First-principles data

compound	space group	case	theory	remark	result
a-Si3N4 with an areal density of 4.3 per nm² for NH2 and 4.3 per nm² for NH	-	reaction N-H* + Mo(NMe2)4 → N-Mo(NMe2)3* + HNMe2 (Mo(NMe2)4 = tetrakis(dimethylamido)molybdenum), 1.16 nm² surface unit cell	rev-vdW-DF2//r2SCAN+rVV10	r2SCAN+rVV10 missed its lab check on barriers; its edge-sharing tetrahedra may be unusually reactive; one patch of a glass that a learned potential made; the adsorbed and transition states count from slightly different forms of the surface; the slab has a lower form	reaction barrier from the adsorbed state 0.74 eV
polar orthorhombic (Pca21) ZrO2 with Ge on 3.12% of the cation sites	-	stress-free, one quasi-random Zr31GeO64 cell	HSE06	not checked against measurements	bulk modulus (Voigt–Reuss–Hill average) 195 GPa; isotropic aggregate shear modulus, (G_V + G_R)/2 100 GPa
the gas-phase reaction HiPr-amd → CH3CH(CH3)NC(CH3)NC(CH3)CH3 + H2	-	HiPr-amd: N,N'-diisopropylacetamidine	PBE0-D3(BJ)	not checked against measurements	298 K enthalpy of reaction 113.3 kJ mol⁻¹; entropy of reaction at 298 K and 1 bar 126 J/(mol K)
SiO2/Si(001) interface with a nearby oxygen vacancy	-	z = 0.6 Å into a-SiO2 (z = 0 at interface 2), bonding neighbors: 2 Si	HSE06	one site in one model; this method missed its lab check	isotropic hyperfine coupling constant A_iso of the 29Si nucleus with the most spin density, charge state +1 -1030.0 MHz
otherwise clean Si(001)-2×1 with one Ge atom occupying the closest equivalent top site that is not bonded to the site	-	reaction BH2* → BH* + H* (decomposition of an adsorbed fragment; the group's H moves to a surface Si atom that is three or more bonds from its site, and its B atom bonds to a surface Si atom that is two bonds from its site) at the two atoms of one dimer (Si-BH2 and Si-H), surface cell area 2.36 nm²	rev-vdW-DF2//r2SCAN+rVV10	r2SCAN+rVV10 missed its lab check on barriers; a bare dimer is flat rather than buckled in some state; a spin crossing wasn't calculated; a structure isn't fully relaxed; the surface rearranged as it relaxed	reaction barrier 1.83 eV; reverse barrier 2.09 eV
cubic scandium trialuminide	Pm-3m	point defect N(i), lowest-energy site, N coordinated by 4 Al and 2 Sc, N from NH3 with H2 as by-product	r2SCAN	not checked against measurements	heat of solution without zero-point correction 0.34 eV; ZPE-corrected solution energy -0.09 eV
aqueous cleavage of the Si-N bond of Si(OH)3-N(SiH3)2 (a cluster model of silicon nitride) by NH2OH (by its O)	-	3 extra explicit H2O, [etchant] = 1 M, associative pathway	ωB97M-V/SMD//B3LYP-D4	this method missed its lab check	electronic energy change on forming the reactant complex from the isolated reactants -53.3 kJ mol⁻¹; E_el(TS1, Si-O formation) − E_el(separated reactants) -20.1 kJ mol⁻¹; ΔE_el (separated reactants → INT1 adduct) -34.9 kJ mol⁻¹; ΔE_elec of the H-transfer transition state TS2 vs. separated reactants 19.2 kJ mol⁻¹; electronic energy change on forming the second intermediate (an adduct) from the isolated reactants -16.9 kJ mol⁻¹; electronic energy of the silicon–nitrogen bond cleavage transition state (TS3) referenced to the infinitely separated reactants -14.1 kJ mol⁻¹
amorphous In-Ga-Zn oxide (In:Ga:Zn = 1:2:1)	-	O atom (bonded to 1 In and 2 Ga; 2.50 Å from the defect) at interstitial H (charge -1; as H on metal; nearest metals Ga at 1.5 Å, Ga at 2.7 Å, In at 2.8 Å, Ga at 3.0 Å and Ga at 3.0 Å)	r2SCAN	such values missed their lab check; a learned potential made the glass; usually not the lowest form at this charge; includes a lasting rearrangement of the glass	¹⁷O QCC (C_Q) 5.51 MHz; quadrupolar asymmetry parameter η_Q 0.33